Compound; Space group; Functional; Remark; Formation energy [eV per atom]
ordered MgSe0.5Te0.5; R3m; HSE06 hybrid DFT; doubtful: it includes the strain energy of another functional's geometry; -1.20
Cs2K2ZnBi2; R-3m; DFT-LDA; -; -0.39
MgAgScTe3; Cm; HSE06 hybrid DFT; -; -0.90
Hf2TiPt9; P-3m1; HSE06 hybrid DFT; -; -1.17
Ca3ZnN2O; P4/mmm; GGA-PBEsol; -; -1.45
LiAlS2; R-3m; r2SCAN meta-GGA; -; -1.43
Pb3CdTeS3; Pmmm; GGA-PBEsol; -; -0.42
Al3BP4; P-4m2; MACE-MPA-0 (machine-learned potential); -; -0.40
ordered Ta0.5Nb0.5Si2; Cm; rev-vdW-DF2; doubtful: it includes the strain energy of another functional's geometry; -0.08
Pb4HgS3Se2; I4mm; DFT-LDA; -; -0.47
hR24-WB3; -; SevenNet-0 (machine-learned potential); -; -0.32
InAlB2N4; Pmm2; GGA-PBEsol; -; -0.54
CsRbThSrS4; P2/m; r2SCAN meta-GGA; -; -2.11
KLi2BP2; I4/mmm; GGA-PBEsol; -; -0.44
Na3Br2Cl; Cmcm; r²SCAN+D3(BJ); doubtful: it includes the strain energy of another functional's geometry; -2.01
Cu3TaS2Te2; Cmm2; GGA-PBEsol; -; -0.42